| compound | space group | method | remark | result |
|---|---|---|---|---|
| Zn$_{2}$Cr$_{7}$SbSe$_{2}$S$_{6}$ | P-31m | DFT (r2SCAN) | - | magnetic moment 1.5 μB/atom |
| Pnnm Pd$_{2}$B(110)/P4$_{2}$/mnm SnO$_{2}$(110) interface, lattice match 2 | - | r²SCAN+rVV10 with HSE06 band edges | this method failed a lab check: a barrier's change between two metals on one substrate | electron barrier 0.0813 eV; hole barrier 2.77 eV |
| C2/c NdNbO$_{4}$(110) grown on P4$_{2}$/mnm SnO$_{2}$(100) | - | r²SCAN+rVV10 | - | work of separation 1.30 J/m²; shortest distance across 2.05 Å; interface dipole -2.27 eV |
| Ca$_{2}$CdZnZr$_{2}$Ti$_{2}$O$_{12}$ | P4$_{2}$ | G0W0@r²SCAN (with r²SCAN's spin-orbit coupling added) | - | theoretical least direct gap by G0W0 with spin-orbit coupling 4.67 eV; theoretical excess of the least direct gap over the band gap by G0W0 with spin-orbit coupling 0.00 eV |
| Pm-3m ScPt$_{3}$(100)/Fm-3m CaS(100) interface | - | r²SCAN+rVV10 with HSE06 band edges | this method failed a lab check: a barrier's change between two metals on one substrate | electron barrier 1.36 eV; hole barrier 2.04 eV |
| P6$_{3}$mc BeO(11-20) grown on P4$_{2}$/mnm MnF$_{2}$(100) | - | r²SCAN+rVV10 | - | work of separation 1.16 J/m²; shortest distance across 1.61 Å; interface dipole -0.294 eV |
| Fm-3m Al(111) on Fddd Ag2SeO4(001) | - | r²SCAN+rVV10 | this method failed a lab check: work of separation | work of separation 4.11 J/m² |
| R-3c Al2O3(01-12) on P2/c NiWO4(120), fit 2 | - | r²SCAN+rVV10 | - | work of separation 1.40 J/m²; shortest distance across 1.82 Å; interface dipole -1.31 eV |
| R-3c Al$_{2}$O$_{3}$(0001)/R-3m KHoS$_{2}$(0001) heterojunction | - | r²SCAN+rVV10 with HSE06 band edges | 4f levels left out | valence offset (film less substrate) -1.36 eV; conduction offset (film less substrate) 3.66 eV |
| Fd-3m MgAl$_{2}$O$_{4}$(100)/Fd-3m CoAl$_{2}$O$_{4}$(100) heterojunction, lattice match 2 | - | r²SCAN+rVV10 with HSE06 band edges | - | valence offset (film less substrate) -1.80 eV; conduction offset (film less substrate) 0.382 eV |
| P-4m2 HgCdTe$_{2}$(100) [zincblende (110)] grown on Fddd Sc$_{2}$Te$_{3}$(001) | - | r²SCAN+rVV10 | - | work of separation 0.343 J/m²; shortest distance across 2.90 Å; interface dipole -0.240 eV |
| Fd-3m Si(110)/Cmcm La$_{3}$TaO$_{7}$(001) heterojunction | - | r²SCAN+rVV10 with HSE06 band edges | - | valence offset (film less substrate) 3.29 eV; conduction offset (film less substrate) -0.522 eV |
| In$_{0.4375}$Ga$_{0.5625}$P$_{0.3125}$Sb$_{0.6875}$/GaSb interface on a (001) GaSb substrate | - | HSE06+SOC | - | hole barrier from the first layer into the second -0.114 eV; theoretical second layer's gap 0.589 eV |
| Fm-3m ThO$_{2}$(111)/P-3m1 La$_{2}$O$_{3}$(0001) heterojunction, lattice match 3 | - | r²SCAN+rVV10 with HSE06 band edges | - | valence offset (film less substrate) -0.440 eV; conduction offset (film less substrate) 0.318 eV |
| Fm-3m Au(111) on Pnma NiSi(111) | - | r²SCAN+rVV10 | - | shortest distance across 2.46 Å |
| Fm-3m MgO(100) grown on I4$_{1}$/a SrAu$_{2}$O$_{4}$(101) | - | r²SCAN+rVV10 | - | work of separation 0.815 J/m²; shortest distance across 2.05 Å; interface dipole -0.0382 eV |
| Tl$_{2}$Ge$_{2}$O$_{7}$ | P2$_{1}$/c | DFT (r2SCAN) | - | density 7.31 g/cm³; energy above competing phases 30 meV/atom; cohesive energy 4.21 eV/atom |
| Pm-3m PrB$_{6}$(111)/P-3m1 Pd$_{3}$P$_{2}$S$_{8}$(0001) interface | - | r²SCAN+rVV10 with HSE06 band edges | this method failed a lab check: a barrier's change between two metals on one substrate; 4f levels left out | electron barrier 0.378 eV; hole barrier 2.15 eV |
| P63/mmc MnAs(10-10) on C2/m As2Te3(001) | - | r²SCAN+rVV10 | this method failed a lab check: work of separation | work of separation 0.618 J/m² |
| I4/mmm In(101) grown on Pnma BaI$_{2}$(001), lattice match 3 | - | r²SCAN+rVV10 | this method failed a lab check: work of separation | work of separation 0.342 J/m² |
| P4$_{2}$/mnm ZnF$_{2}$(110) grown on Pnnm PtO$_{2}$(110) | - | r²SCAN+rVV10 | - | work of separation 2.13 J/m²; shortest distance across 1.96 Å; interface dipole -0.452 eV |
| P6$_{3}$/mmc BN(0001)/P6$_{3}$mc AlN(10-10) heterojunction | - | r²SCAN+rVV10 with HSE06 band edges | - | valence offset (film less substrate) 0.447 eV; conduction offset (film less substrate) 0.319 eV |
| Pn-3m Cu2O(110) on Fd-3m La2Zr2O7(110) | - | r²SCAN+rVV10 with HSE06 band edges | - | valence offset (film less substrate) 2.81 eV; conduction offset (film less substrate) -0.784 eV |
| Pm-3m KMgF$_{3}$(100)/R-3m RbHoSe$_{2}$(11-20) heterojunction | - | r²SCAN+rVV10 with HSE06 band edges | 4f levels left out | valence offset (film less substrate) -5.27 eV; conduction offset (film less substrate) 1.96 eV |